Calculations on Al2 Pt1 in Fm$\bar{3}$m, #225 (fluorite-type, strain applied normal to the (110) planes, in-plane lattice constrained) with DFT-r2SCAN yield a lowest phonon frequency (over a small supercell's wavevectors without the translations, negative if imaginary, at 12% tensile strain) of 1.30 THz and a lowest phonon frequency (over a small supercell's wavevectors without the translations, negative if imaginary, at 15% tensile strain) of 0.85 THz. With RPBE-D3//r²SCAN+rVV10, we obtain for CF$_2$ on AlN(0001) carrying F at a 3:4 ratio to the top Al atoms (non-dissociative adsorption, θ = 1.00 nm⁻²) (remark: not checked against measurements; the slab has an unscreened polarization field; at best metastable, as a reacted form is lower in r2SCAN+rVV10; a bond of the surface opens) an adsorption energy (negative if bound) of -1.39 eV. With r²SCAN molecular dynamics, we obtain for the Si knock-on in N4 Si3 (β-Si$_3$N$_4$-type, 4 N neighbours, 182-atom cell, 0 K, knock-on launched along four-index [-0.54 0.06 0.49 -1], 34° off the nearest bond, miss distance 0.3 Å to the Si atom 3.0 Å ahead) a greatest kinetic energy of any other atom (after a recoil of 11.9 eV) of 2.7 eV, a greatest kinetic energy of any other atom (after a recoil of 17.2 eV) of 3.9 eV, a greatest kinetic energy of any other atom (after a recoil of 20.6 eV) of 4.6 eV, a greatest kinetic energy of any other atom (after a recoil of 24.8 eV) of 5.3 eV, a greatest kinetic energy of any other atom (after a recoil of 29.7 eV) of 6.3 eV and a greatest kinetic energy of any other atom (after a recoil of 35.7 eV) of 7.2 eV. Calculations on an ordered alloy with Ta on 1 of 16 Cu sites in Cu in Fm-3m (neutral Cu15Ta cell of symmetry Im-3m, in tension along [110], other stresses relaxed) with RPBE (remark: not checked against measurements; earlier instabilities weren't tested) yield an ideal tensile strength (first peak of the true stress) of 3.61 GPa, an engineering tensile strain at the peak stress of 6.2 % and a change in the ideal tensile strength from the pure host's of -18.4 %. Calculations on the reaction Si-O + NH3 → Si-NH2 + H-O of one molecule with one Si-O bond in amorphous SiOₓ with x = 1.5 (modelled as Si44O66) (at one 1.64 Å bond picked for a low transition state, with the attacked Si bonded to 3 O and 1 Si, and the leaving O to 2 Si at an angle of 141° to the bond, before the molecule comes) with r²SCAN+rVV10 (remark: the glass is a bond-switching model) yield a Bader charge of the attacked Si of 2.45 e and a Bader charge of the leaving O of -1.63 e. Calculations on GaMe3 adsorbed on Ge(110), with one H on each top Ge atom (non-dissociative adsorption, θ = 0.74 nm⁻²) with rev-vdW-DF2//r²SCAN+rVV10 (remark: not checked against measurements) yield an adsorption energy (negative if bound) of -0.40 eV. Calculations on a t-Hf$_{0.5}$Zr$_{0.5}$O$_2$ (101) slab in vacuum (P42/nmc, 3 cation layers) (hkl referred to a 3.6×3.6×5.2 Å cell, Hf/Zr alternating planes, in-plane cell optimized but areas taken as cut, clean surfaces) with r²SCAN+rVV10 (remark: not checked against measurements) yield an effective coordination number in cation layer 1 (counted from the face with the higher vacuum level) of 6.6, an effective coordination number in cation layer 2 (counted from the face with the higher vacuum level) of 7.0 and an effective coordination number in cation layer 3 (counted from the face with the higher vacuum level) of 6.6. With DFT-PBEsol, we obtain for disorder due to antisite defects in Os1 Si1 in Pm$\bar{3}$m, #221 (Bragg–Williams order parameter 0.75, with 1 for perfect order and 0 for complete disorder, initialized ferromagnetically) (remark: run without spin, though such a defect may be magnetic; the lattice partly rebuilt itself on relaxing; relaxed without spin) a density of states at the Fermi level of 0.26 states/(eV atom) and an energy above the perfect crystal of 0.224 eV/atom. Calculations on the reaction Si2Cl6* → 2 SiCl3* on Ni/Si-terminated NiSi(111) precovered with 1.9 dmap per nm² (1.54 nm² cell, dmap: 1-dimethylamino-2-propoxide) with r²SCAN+rVV10//rev-vdW-DF2 (remark: the same calculation in rev-vdW-DF2 missed its lab check on clean surfaces' barriers; the layer has a lower arrangement that the search missed; only an estimate, as no saddle converged) yield an activation barrier from the adsorbed reactant of 1.73 eV and an energy of the transition state relative to the gas-phase reactant of 1.15 eV. Calculations on the reaction (CH3)3CNH2* → CH3C(CH2)(CH3)NH2* + H* on Ru(0001) precovered with 1.3 dmbd per nm² (1.59 nm² cell, dmbd: 2,3-dimethylbutadiene) with harmonic transition-state theory on RPBE//rev-vdW-DF2 (remark: any barrier to entering the layer is left out; may be too fast, as any rise to the separated fragments isn't counted) yield a log10 of the reaction probability per collision from the gas (300 °C, if the layer doesn't block it) of -11.1. With rev-vdW-DF2, we obtain for the reaction Rh(EtCp)(cod)* → Rh(EtCp)* + cod* on Rh(211) precovered with 7.9 O per nm² (1.78 nm² cell, cod: 1,5-cyclooctadiene) (remark: this method missed its lab check on clean surfaces' barriers; the layer rearranges into a higher form than its reference, and a lower one may exist; the clean surface was searched harder than the layer; DFT didn't follow the whole path; it binds differently on the clean surface; the clean surface's value is doubtful) an energy of the transition state less that on the clean surface, both relative to the gas of 2.99 eV. With r²SCAN+rVV10, we obtain for a surface Hf atom (bonded to 4 O and 2 F, and to O of the adsorbate; 1.1 Å below the adsorbate-free surface's top heavy atom) beside intact adsorbed CO2 on fluorinated monoclinic HfO2(001), with 7.6 bridging F per nm² (coverage 0.95 per nm²) (remark: one of several forms of this termination; the surface is metastable, as it has a lower form) a shortest bond length Hf-O of 1.93 Å, a longest bond length Hf-O of 2.21 Å, a shortest bond length Hf-F of 2.10 Å, a longest bond length Hf-F of 2.17 Å and a bond length Hf-O (to the adsorbate) of 2.43 Å. Calculations on the reaction Al(CH3)2Cl* → Al(CH3)2* + Cl* on Al-terminated γ-TiAl(110) precovered with 7.3 Br per nm² (slab cell with a surface area of 1.37 nm²) with harmonic transition-state theory on r²SCAN+rVV10//rev-vdW-DF2 (remark: the same calculation in rev-vdW-DF2 missed its lab check on clean surfaces' barriers; the surface itself rearranges; the layer has a lower arrangement that the search missed; may include a further rebuilding of the surface; the slab's lower magnetic state isn't used; may be too fast, as any rise to the separated fragments isn't counted) yield a log10 of the forward rate constant in s⁻¹ (200 °C) of 6.0, a log10 of the forward rate constant in s⁻¹ (300 °C) of 7.1 and a log10 of the forward rate constant in s⁻¹ (400 °C) of 7.8. Calculations on the reaction Ge2H6(g) → GeH3* + GeH3* (dissociative adsorption) at the two atoms of one dimer (bare Si and bare Si) on otherwise hydrogen-covered Si$_{0.75}$Ge$_{0.25}$(001)-(2×1) surface (in-plane supercell area 2.41 nm²) with RPBE//r²SCAN+rVV10 (remark: r2SCAN+rVV10 missed its lab check on barriers; a lower path may exist; a structure isn't fully relaxed; one random arrangement of the alloy) yield an activation barrier (from the adsorbed state) of 0.85 eV, a transition-state energy (relative to the separated reactants) of 1.08 eV and an overall barrier (largest rise from any state to a later one) of 1.08 eV. Calculations on an O atom (neighbours Ga at 1.85 Å (which has 4 O), Ga at 1.87 Å (4 O), Zn at 2.00 Å (4 O); 2.5 Å from the defect) at an O vacancy holding one H (charge +1; as H on metal; the missing O was bonded to 2 Ga and 1 Zn; nearest metals Ga at 1.7 Å, Zn at 2.0 Å, Ga at 2.5 Å, Ga at 2.8 Å and Ga at 3.2 Å) in amorphous Ga-Zn-O with Ga:Zn = 5:1 with DFT-r2SCAN (remark: such values missed their lab check; a learned potential made the glass) yield a quadrupole coupling C_Q of ¹⁷O of 5.54 MHz and a field-gradient asymmetry η of 0.45. Calculations on a surface Zr atom (bonded to 6 O, and to N of the adsorbate; 1.3 Å below the adsorbate-free surface's top heavy atom) beside intact adsorbed (3-aminopropyl)triethoxysilane on hydroxylated monoclinic ZrO2(-111), with 4.5 bridging OH per nm² (coverage 0.75 per nm²) with HSE06 ΔSCF on r²SCAN+rVV10 geometries (remark: its lab check passed, but had no case like this; a bond of the surface opens; less sure for a transition metal in a compound) yield a core-level Zr 3d5/2 binding-energy shift (relative to the substrate's own line) of 0.19 eV. With LC-ωPBE-D3(BJ)/SMD//B3LYP-D4 with no outer waters, we obtain for the aqueous conversion of [Co(H3SiO4)2(H2O)4]⁺ (octahedral, singlet, ligand bound by 2 O, protonated at O ×6) to [Co(H3SiO4)2(H2O)4]⁺ (octahedral, quintet, ligand bound by 2 O, protonated at O ×6) (ligand, in any protonation state: silicate) (remark: not checked against measurements) a standard Gibbs energy change at 25 °C of 7.1 kJ/mol. With DD-PBE0 + transition-state theory with r²SCAN prefactors, we obtain for F interstitial in amorphous In-Zn-O (In:Zn = 5:1) (site mean) (remark: a learned potential made the glass; not checked against measurements; a lower hop is often missed; one hop doesn't show how mobile it is) a log10 of the lowest-barrier hop's rate per second (charge -1, F moves to another place, at 100 °C) of -0.5, a log10 of the lowest-barrier hop's rate per second (charge -1, F moves to another place, at 250 °C) of 3.3 and a log10 of the lowest-barrier hop's rate per second (charge -1, F moves to another place, at 400 °C) of 5.5. With PBE0-D3(BJ)//ωB97X-D3(BJ), we obtain for gaseous Cr(CO)5(CNMe) (name: pentacarbonyl(methyl isocyanide)chromium) (remark: not checked against measurements; the double hybrid and the other functionals disagree) an adiabatic ionization energy of 7.41 eV. Calculations on the gas-phase dissociative ionization e⁻ + SeCl(OtBu) → Se(OtBu)⁺ + Cl + 2 e⁻ with PBE0-D3(BJ)//ωB97X-D3(BJ) (remark: not checked against measurements) yield a thermochemical threshold energy at 0 K of 10.82 eV. Calculations on the etch reaction CoO(s) + 2 CF3COOH(g) → Co(CF3COO)2(g) + H2O(g) of CoO(s) in Fm-3m with HSE06-D3(BJ)//r²SCAN+rVV10 (remark: only r2SCAN+rVV10 has a lab check's verdict) yield an overall reaction energy per atom removed of 1.00 eV. Calculations on ZrO$_2$ (polar orthorhombic Pca2₁) doped with Ho on 12.5% of the cation sublattice and charge-balanced by vacancies on 3.12% of O sites (fully relaxed (zero stress), one Zr$_{28}$Ho$_4$O$_{62}$ SQS realization, single ferroelectric domain, Voigt axes 1 ∥ long lattice vector and 3 ∥ P counted from fluorite) with DFT (LDA) (remark: not checked against measurements; a more distorted form of the stress-free polar phase is lower) yield an elastic constant C44 of 68 GPa, an elastic constant C55 of 69 GPa and an elastic constant C66 of 101 GPa. With transition-state theory on RPBE with r²SCAN+rVV10's prefactor, we obtain for a single Mg atom adsorbed on W(100) (remark: the same calculation in r2SCAN+rVV10 missed its lab check on barriers) a rate per path of hopping in the easiest direction (25 °C) of 38000 s⁻¹, a rate per path of hopping in the easiest direction (100 °C) of 1.6e+06 s⁻¹, a rate per path of hopping in the easiest direction (250 °C) of 1.2e+08 s⁻¹ and a rate per path of hopping in the easiest direction (400 °C) of 1.3e+09 s⁻¹. Calculations on the gas-phase dissociation W(CO)4(NMe3) → W(CO)3(NMe3) + CO with B2GP-PLYP-D3(BJ)//ωB97X-D3(BJ) (remark: not checked against measurements) yield a bond dissociation energy at 0 K of 1.89 eV.